DFT results

Task: estimate the PBE result for cubic Li2AgPd (Fm-3m).
Answer: mean density of states in a window of roughly ±0.2 eV centred on EF 0.220 states/eV per atom

Q: What does r2SCAN give for Ga-I?
A: The mean density of states in a window of roughly ±0.2 eV centred on EF is 0.156 states/eV per atom.

Task: estimate the PBEsol result for orthorhombic Cr3GaB4 (Pmmm).
Answer: mean density of states in a window of roughly ±0.2 eV centred on EF 0.561 states/eV per atom

Task: estimate the PBEsol result for hexagonal VNbCP (P-6m2) (-2.4% biaxial strain parallel to (10-10)).
Answer: mean density of states in a window of roughly ±0.2 eV centred on EF 0.378 states/eV per atom, energy difference ΔE with respect to the unstrained lattice 20.74 meV atom⁻¹ and average of the two in-plane principal stresses (tension taken as positive) -11.73 GPa

Task: estimate the r2SCAN result for hexagonal NbCrAlC (P-6m2).
Answer: mean density of states in a window of roughly ±0.2 eV centred on EF 0.600 states/eV per atom

Task: estimate the WC result for hexagonal Sn (P63/mmc).
Answer: mean density of states in a window of roughly ±0.2 eV centred on EF 0.052 states/eV per atom

Task: estimate the PBEsol result for cubic NaMg4Sc (F-43m) (-1.2% strain applied along the [111] axis).
Answer: mean density of states in a window of roughly ±0.2 eV centred on EF 0.866 states/eV per atom, energy difference ΔE with respect to the unstrained lattice 0.878 meV atom⁻¹ and uniaxial stress (tension positive) -0.866 GPa

Q: What does optB88-vdW give for rhombohedral Zr5Al2C3 (R-3m) (+3% uniaxial deformation along [11-20], cell otherwise fixed)?
A: The mean density of states in a window of roughly ±0.2 eV centred on EF is 0.300 states/eV per atom.

Q: What does PBE give for tetragonal Ti2MnIr (P4/mmm) (remark: doubtful)?
A: The mean density of states in a window of roughly ±0.2 eV centred on EF is 0.210 states/eV per atom.

Task: estimate the PBEsol result for MgPdZn (Imma).
Answer: mean density of states in a window of roughly ±0.2 eV centred on EF 0.324 states/eV per atom

Q: What does PBEsol give for rhombohedral CdHgAsCl (R3m) (under 1 GPa pressure)?
A: The mean density of states in a window of roughly ±0.2 eV centred on EF is 0.136 states/eV per atom.

Task: estimate the LDA result for monoclinic TiZrTe4 (P2/m) (-1.2% strain applied along the [010] axis) (remark: doubtful).
Answer: mean density of states in a window of roughly ±0.2 eV centred on EF 0.370 states/eV per atom

Q: What does LDA give for tetragonal Cd4S2SeTe (P4mm) (remark: doubtful: it relaxed to a cell whose proportions differ from the given one's by over 8%)?
A: The mean density of states in a window of roughly ±0.2 eV centred on EF is 0.134 states/eV per atom.

Q: What does PBEsol give for WCo3GeSi3 (R3)?
A: The mean density of states in a window of roughly ±0.2 eV centred on EF is 0.731 states/eV per atom.

Q: What does r2SCAN+rVV10 give for GaBNSb (R3m)?
A: The mean density of states in a window of roughly ±0.2 eV centred on EF is 0.109 states/eV per atom.

Task: estimate the LDA result for Pt2SSeTe2 (Pm) (-2% biaxial strain in the (001) plane).
Answer: mean density of states in a window of roughly ±0.2 eV centred on EF 0.332 states/eV per atom

Q: What does PBEsol give for HfCoIr2Si4 (Pm) (-3% biaxial strain in the (001) plane)?
A: The mean density of states in a window of roughly ±0.2 eV centred on EF is 0.384 states/eV per atom, the energy difference ΔE with respect to the unstrained lattice is 28.29 meV atom⁻¹ and the average of the two in-plane principal stresses (tension taken as positive) is -10.68 GPa.

Task: estimate the PBE result for trigonal CoAgAl (P3m1) (+2.4% biaxial strain parallel to (0001)).
Answer: mean density of states in a window of roughly ±0.2 eV centred on EF 0.742 states/eV per atom, mean carrier speed at the Fermi energy 3.199 10⁵ m/s, spin polarisation in the vicinity of the Fermi level -44.25 %, largest on-site spin moment 1.106 Bohr magnetons, energy difference ΔE with respect to the unstrained lattice 10.19 meV atom⁻¹ and average of the two in-plane principal stresses (tension taken as positive) 4.785 GPa

Task: estimate the r2SCAN result for hexagonal SnSi2 (P6/mmm).
Answer: mean density of states in a window of roughly ±0.2 eV centred on EF 0.511 states/eV per atom and mean carrier speed at the Fermi energy 11.70 10⁵ m/s

Task: estimate the LDA result for hexagonal MoReS2Te2 (P-6m2).
Answer: mean density of states in a window of roughly ±0.2 eV centred on EF 0.417 states/eV per atom

Q: What does LDA give for rock-salt TaC (Fm-3m) (-1.5% uniaxial strain along [001])?
A: The mean density of states in a window of roughly ±0.2 eV centred on EF is 0.313 states/eV per atom and the mean carrier speed at the Fermi energy is 9.532 10⁵ m/s.

Q: What does PBE give for tetragonal NiMo (P4/mmm) (fixed NiFe cell)?
A: The mean density of states in a window of roughly ±0.2 eV centred on EF is 0.911 states/eV per atom, the mean carrier speed at the Fermi energy is 4.497 10⁵ m/s and the largest on-site spin moment is 0.000 Bohr magnetons.

Q: What does r2SCAN give for tetragonal SrCo2P2 (I4/mmm)?
A: The mean density of states in a window of roughly ±0.2 eV centred on EF is 0.505 states/eV per atom, the spin polarisation in the vicinity of the Fermi level is 27.98 % and the largest on-site spin moment is 0.523 Bohr magnetons.

Q: What does optB88-vdW give for orthorhombic TaWCr2P4 (Amm2)?
A: The mean density of states in a window of roughly ±0.2 eV centred on EF is 0.435 states/eV per atom.

Q: What does RPBE give for hexagonal TaMo2N3 (P-6m2)?
A: The mean density of states in a window of roughly ±0.2 eV centred on EF is 0.448 states/eV per atom.

Task: estimate the r2SCAN+rVV10 result for monoclinic NiV2S4 (C2/m).
Answer: mean density of states in a window of roughly ±0.2 eV centred on EF 0.665 states/eV per atom

Q: What does MS2 give for Ag (C2/m) (-2.4% biaxial strain in the (001) plane)?
A: The mean density of states in a window of roughly ±0.2 eV centred on EF is 0.270 states/eV per atom and the mean carrier speed at the Fermi energy is 14.07 10⁵ m/s.

Task: estimate the PBE result for hexagonal CoFe (P-6m2) (+1% strain applied along the [0001] axis) (remark: doubtful).
Answer: mean density of states in a window of roughly ±0.2 eV centred on EF 1.870 states/eV per atom, mean carrier speed at the Fermi energy 2.424 10⁵ m/s, energy difference ΔE with respect to the unstrained lattice 1.527 meV atom⁻¹ and uniaxial stress (tension positive) 4.625 GPa

Q: What does r2SCAN give for orthorhombic Pt4Pd2GeSi2 (Immm) (+3% uniaxial deformation along [010], cell otherwise fixed)?
A: The mean density of states in a window of roughly ±0.2 eV centred on EF is 0.326 states/eV per atom, the energy difference ΔE with respect to the unstrained lattice is 11.60 meV atom⁻¹ and the uniaxial stress (tension positive) is 7.546 GPa.

Task: estimate the rev-vdW-DF2 result for tetragonal CoFeSe2 (P-4m2).
Answer: mean density of states in a window of roughly ±0.2 eV centred on EF 0.487 states/eV per atom and mean carrier speed at the Fermi energy 3.464 10⁵ m/s

Q: What does r2SCAN give for hexagonal WS2 (P63mc)?
A: The mean density of states in a window of roughly ±0.2 eV centred on EF is 0.349 states/eV per atom.

Q: What does r2SCAN give for orthorhombic VW2NbC4 (Pmm2) (under 5 GPa pressure)?
A: The mean density of states in a window of roughly ±0.2 eV centred on EF is 0.631 states/eV per atom.